Calculated properties

| formula | symmetry | case | functional | remark | result |
|---|---|---|---|---|---|
| C-type yttrium oxide | - | Ge incorporated on the Y sublattice paired with an O monovacancy, charge -2, spin 1/2, on the Y site with 6 O at a mean 2.28 Å, about C1 symmetry, nucleus: Ge with 1 O at 1.93 Å and 1 Y at 2.94 Å, part of the defect and with the most spin | PBEsol on HSE06 geometries | - | quadrupole coupling eQVzz/h of ⁷³Ge 99.8 MHz; net spin on the atom (in its Voronoi cell) 0.576 electrons |
| beta-gallium oxide | No. 12 | S incorporated on the O sublattice paired with S incorporated on the O sublattice, charge +1, spin 1/2, on the O site with 3 Ga at a mean 1.91 Å and the O site with 3 Ga at a mean 1.91 Å, about Ci symmetry, nucleus: Ga with 4 O at 1.83 to 1.86 Å, 4.77 Å from the atom with the most spin, mean of 2 alike | PBEsol on HSE06 geometries | this charge is never the stable one; the sign means little, as η is near 1 | quadrupole coupling eQVzz/h of ⁶⁹Ga -14.5 MHz |
| supported Zn2 cluster on low-cristobalite SiO2(101) covered with OSiMe3 at 2.4 groups/nm² and OH at 2.4 groups/nm² | - | most stable configuration found, no reaction with the surface | r²SCAN+rVV10 | this method missed its lab check; an atom lies within the surface; may include a change of the surface itself; includes the cost of raising sunken adatoms to the surface; the flat form isn't level | binding energy per atom against isolated adatoms (positive if bound) 0.01 eV; energy to detach one atom as an isolated adatom 0.02 eV |
| amorphous oxide of In and Ga in the atomic ratio 2:1 | - | Ga atom (bonded to 6 O; 3.64 Å from the defect) at an O vacancy holding two H (charge 0; as two H on metals; the missing O was bonded to 2 In and 2 Ga; nearest metals In at 1.9 Å, Ga at 2.1 Å, In at 2.1 Å, Ga at 2.9 Å and Ga at 3.4 Å) | LAK on r²SCAN geometries | such values missed their lab check; a learned potential made the glass; includes a lasting rearrangement of the glass | quadrupole coupling C_Q of ⁷¹Ga 24.3 MHz |
| gas-phase protolysis Ru(C2H5)Cp(CO)2 + PH3 → Ru(PH2)Cp(CO)2 + C2H6 | - | - | ωB97M-V//ωB97X-D3(BJ) | this method missed its lab check on activation energies; part of the path wasn't followed, so the barrier may be higher | activation enthalpy at 298 K (from separated reactants, singlet path) 197.1 kJ/mol |
| shorted MIM capacitor with a wurtzite Al0.67Sc0.33N(0001) dielectric and Mo(110) electrodes | - | 8 cation planes thick, ordered alloy with zigzag chains of the rarer cation, bcc Mo strained to fit the film, abrupt single-domain model, with 1/3 N removed and 1/3 O added for each outermost cation at its top interface, polarized away from the top interface | r²SCAN+rVV10 | not checked against measurements | out-of-plane zero-field polarization of the structure in the film's middle (counted from the layered hexagonal structure) 109.0 μC/cm²; electric displacement field in the film's middle 110.0 μC/cm²; out-of-plane strain in the film's middle (relative to the bulk at the same in-plane lattice) 0.3 %; mean out-of-plane polar cation-anion offset in the bulk 0.50 Å |
| initially adsorbate-free β-Si3N4(0001) surface in a rearranged configuration, at an adsorbed HF loading of 2.7/nm² | - | 1.50 nm² slab cell | r²SCAN+rVV10 | a rebuilt layer, which a real surface needn't reach; from a provisional projection | mean F-Si ICOHP (added F bonded to 1 Si) -8.82 eV; mean F-Si bond order ICOBI (added F bonded to 1 Si) 0.66 |
| (0001) surface of ruthenium with every fcc hollow occupied by one hydrogen atom | - | intact adsorbed PhSH, surface coverage 0.99 nm⁻² | r²SCAN on r²SCAN+rVV10 geometries | - | work function with the adsorbate 4.66 eV |
| gaseous CHF2 | - | name: difluoromethyl radical | binary-encounter-Bethe (BEB) theory on G0W0 levels//ωB97X-D3(BJ) | this method missed its lab check | peak total electron-impact ionization cross section 4.46 Å² |
| a (111) superlattice of perovskite SrTiO3 and BaZrO3 | - | 2 and 2 cation planes in turn, stress-free | GGA-PBEsol | not checked against measurements | energy relative to 0.5 perovskite SrTiO3 + 0.5 perovskite BaZrO3 143.5 meV per formula unit |
| alpha-Al2O3 | R-3c | interstitial Ir, charge -2, spin 1/2, about C1 symmetry, nucleus: Al with 4 O at 1.76 to 1.90 Å and 1 Ir at 2.25 Å, 2.25 Å from the atom with the most spin | HSE | a lower, rearranged state exists; the isotropic part lacks core polarization | isotropic ²⁷Al hyperfine coupling a -6.76 MHz; axial ²⁷Al hyperfine coupling b (A∥ = a + 2b) 1.20 MHz |
| amorphous oxide of In and Ga in the atomic ratio 1:2 | - | Ga atom (neighbours O at 1.81, 1.88 and 2.11 Å; H at 1.63 Å; nearest metal Ga at 2.63 Å; 1.62 Å from the defect) at an O vacancy holding one H (charge 0; as H on metal; the missing O was bonded to 3 Ga; nearest metals Ga at 1.6 Å, Ga at 1.9 Å, Ga at 2.3 Å, In at 3.3 Å and In at 3.7 Å) | r²SCAN | not checked against measurements; a learned potential made the glass; it may ionize in a larger cell; this method's Ga and In couplings were 30 to 70% too small in two measured radicals; the isotropic part lacks core polarization; this form is never the stable one in HSE06 | isotropic ⁶⁹Ga hyperfine coupling 237 MHz; principal ⁶⁹Ga hyperfine value (smallest in size) 202 MHz; principal ⁶⁹Ga hyperfine value (middle in size) 206 MHz; principal ⁶⁹Ga hyperfine value (largest in size) 303 MHz |
| a Ge dangling bond (backed by three O) with added H near the interface of GeO2 on Ge(111) | - | 5.9 Å into the amorphous GeO2 from interface 2 | HSE | one site in one model; its depth differs with its charge; a lower structure may be missing; not checked against measurements | passivation reaction energy (negative if exothermic) exchanging atoms with H2 molecules (Fermi level at mid-gap of Ge) -1.26 eV |
| tetragonal (P42/nmc) ZrO2 co-doped with 6.25 at.% Sc and 6.25 at.% V (cation basis) | - | fully relaxed, single Zr28Sc2V2O64 SQS | LDA | the same calculation in r2SCAN+rVV10 missed its lab check | energy relative to the polar Pca21 phase -26.2 meV per formula unit |
| monolayer NbOClI in the NbOI2 structure, Cl on the upper side and I on the lower side | - | polar initial guess, then relaxed | HSE06 on r²SCAN+rVV10 geometries | not checked against measurements | valence band maximum relative to the vacuum above (at X) -6.823 eV; conduction band minimum relative to the vacuum above (at Y) -5.076 eV |
| bare Ir(111) slab | - | O atom (bonded to 3 Ir of the surface) of the adsorbed product of the step OMe* → O* + CH3* (earlier: OMe is adsorbed alone), surface coverage 0.98 nm⁻² | PBEsol ΔSCF on r²SCAN+rVV10 geometries | not checked against measurements; the product may have lower forms | core-level O 1s binding-energy shift (relative to O bonded to H and C in gaseous MeOH, after adding the adsorbate-free surface's work function) -3.05 eV |
| gas-phase ligand exchange between B(CH2CH3)(CH3)2 and Zn(C2H5)2 to form B(CH2CH3)2(CH3) and Zn(C2H5)(CH3) | - | - | r²SCAN-D4//ωB97X-D3(BJ) | not checked against measurements | reaction enthalpy at 298 K -11.2 kJ/mol |
| amorphous oxide of Ga and Zn in the atomic ratio 1:1 | - | Zn atom (with a share of the trapped electrons; neighbours O at 1.90 and 2.09 Å; nearest metal Zn at 2.62 Å; 1.56 Å from the defect) at an O vacancy (charge 0; the missing O was bonded to 1 Ga and 3 Zn; nearest metals Zn at 1.6 Å, Zn at 1.6 Å, Zn at 1.9 Å, Ga at 2.2 Å and Ga at 3.2 Å) | r²SCAN | not checked against measurements; a learned potential made the glass; with the core hole its sign may differ | initial-state Zn 1s binding-energy shift (relative to its element's mean in the defect-free film) 1.20 eV; initial-state Zn 1s binding-energy shift (relative to the same atom without the defect) 0.58 eV |
| gas-phase ligand exchange between TaH3F2 and SiH4 to form TaH4F and SiH3F | - | - | PW6B95-D3(BJ)//ωB97X-D3(BJ) | not checked against measurements; the saddle lies below the separated products | activation enthalpy at 298 K (from separated reactants, singlet path) 83.8 kJ/mol |
| the gas-phase oxidative addition Pt(CH3)2(CO) + HI → PtH(CH3)2I(CO) | - | - | ωB97X-D3(BJ) | a species has a lower, rearranged form | reaction entropy at 298 K and 1 bar -145.4 J/(mol K); zero-point contribution to the reaction enthalpy 13.6 kJ/mol |
| film of ZrO2 on SiO2-covered Si(001) | - | O atom (bonded to 2 Si at 1.61 to 1.65 Å with an angle of 148°; 2.2 Å from the defect's centre; 1.1 Å into the amorphous SiO2 from the Si/SiO2 interface at the channel's upper face) at an O vacancy (charge 0; 0.1 Å into the amorphous SiO2 from the Si/SiO2 interface at the channel's upper face) in a stack | r²SCAN ΔSCF on HSE06 geometries | atoms' shifts narrowly missed their lab check; one small model of the interface | core-level O 1s binding-energy shift (relative to the mean line inside the amorphous SiO2 on the channel's upper face without the defect) -0.59 eV |
| H diffusing along the Ir(111)/TiN(111) CSL interface (N termination) | - | 16:13 lattice match, 13.9° rotation, strains of 0.8% and 0.8% in TiN | RPBE | the same calculation in r2SCAN missed its lab check; an idealized interface | energy of the substitutional H above the most stable state of H there 0.18 eV; energy of the interstitial H above the most stable state of H there 0.00 eV |
| rutile cell of 16 TiO2 formula units with 1 Ti replaced with Lu and 1 H inserted interstitially | - | space group P1, lowest-energy configuration sampled, fully relaxed at zero pressure, a ≤ b in the parent rutile frame | LDA | the same calculation in r2SCAN+rVV10 missed its lab check; the rutile cell can't hold a distortion that may lower it; the cell is polar, so this may be a frozen ferroelectric's response; undoped rutile TiO2 comes out much too soft | soft-mode frequency along a 151 cm-1; soft-mode frequency along b 64 cm-1; soft-mode frequency along c 66 cm-1; soft-mode share of the ionic permittivity along a 0.37; soft-mode share of the ionic permittivity along b 0.11; soft-mode share of the ionic permittivity along c 0.14 |
| reaction Cu(hfac)2* + O* → Cu(hfac)* + CF3C(O)2CHC(CF3)O* on Cu(111) | - | hfac: hexafluoroacetylacetonate | harmonic transition-state theory on RPBE//rev-vdW-DF2 | only an estimate, as no saddle converged | log10 of the forward rate constant in s⁻¹ (200 °C, per site at unit coverages) -6.8; log10 of the forward rate constant in s⁻¹ (300 °C, per site at unit coverages) -3.6; log10 of the forward rate constant in s⁻¹ (400 °C, per site at unit coverages) -1.3; log10 of the backward rate constant in s⁻¹ (300 °C, per site at unit coverages) -0.9 |
| amorphous oxide of Ga and Zn in the atomic ratio 5:1 | - | O atom (of a hydroxyl; neighbours Ga at 1.92 Å (which has 4 O), Ga at 1.95 Å (5 O); H at 0.993 Å; 0.99 Å from the defect) at interstitial H (charge +1; as a hydroxyl; nearest metals Ga at 2.3 Å, Ga at 2.4 Å, Ga at 2.7 Å, Ga at 2.9 Å and Ga at 3.0 Å) | HSE06 ΔSCF on r²SCAN geometries | a learned potential made the glass; without the cell's charged background, about 0.2 eV higher per unit of positive charge | core-level O 1s binding-energy shift (relative to its element's mean in the defect-free film) 1.31 eV |
| Zn2SnO4 (P4122) with a 3.12% Ti fraction on the Zn sublattice (7.7×10²⁰ cm⁻³) | - | neutral periodic dopants (6 O neighbours), undoped r2SCAN lattice | r²SCAN | the same calculation in HSE06 missed its lab check | change from spin-orbit coupling in the optical effective mass (undoped host with as many electrons in rigid bands) 0.0 % |
| Ge(001)-(2×1) with all other surface sites capped by H | - | reaction SiH2Cl2(g) → SiH2Cl* + Cl* (dissociative adsorption; SiH2Cl goes to the P atom and Cl to the Ge atom) at the two atoms of one dimer (bare Ge and bare P), in-plane supercell area 2.56 nm² | r²SCAN+rVV10 | - | Si-P distance at the transition state (a bond that the reaction forms) 2.45 Å; Cl-Ge distance at the transition state (a bond that the reaction forms) 3.49 Å; Si-Cl distance at the transition state (a bond that the reaction breaks) 2.16 Å; lower bound on the transition state's imaginary frequency 67 cm-1 |
| the gas-phase ligand exchange AlHCl2 + SiH4 → AlH2Cl + SiH3Cl | - | - | CCSD(T)//ωB97X-D3(BJ) | not checked against measurements | reaction enthalpy at 298 K 73.0 kJ/mol |
| silicon | - | S at a substitutional site paired with the N interstitial, most stable geometry for each charge state | r²SCAN | - | lowest principal value of the elastic dipole (positive if it expands the crystal) (charge 0) -0.3 eV; middle principal value of the elastic dipole (positive if it expands the crystal) (charge 0) 2.4 eV; highest principal value of the elastic dipole (positive if it expands the crystal) (charge 0) 15.5 eV |
| H2O + Ga(OH)2(NHGaF(OH)(H2O))(H2O) → Ga(OH)2(NH2)(H2O) + GaF(OH)2(H2O) in aqueous solution | - | in pure water, 1 M undissociated molecules, continuum solvation only | ωB97M-V/C-PCM//B3LYP-D4 | checked against only a few measurements | Gibbs energy of reaction at 25 °C 0.2 kJ/mol |
| gaseous YCl2(NMe2) | - | name: dichloro(dimethylamido)yttrium | PBE0-D3(BJ)//ωB97X-D3(BJ) | not checked against measurements | vertical ionization energy 8.42 eV; adiabatic ionization energy 7.78 eV; vertical electron affinity 0.91 eV; adiabatic electron affinity 1.04 eV; anion vertical detachment energy 1.23 eV |
| amorphous In-Ga-Zn oxide (In:Ga:Zn = 3:1:1) | - | In atom (bonded to 6 O at 2.10 to 2.28 Å), defect-free, quenched sample 7 | LAK on r²SCAN geometries | such values missed their lab check, which had only other elements; a learned potential made the glass | quadrupole coupling C_Q of ¹¹⁵In 184 MHz |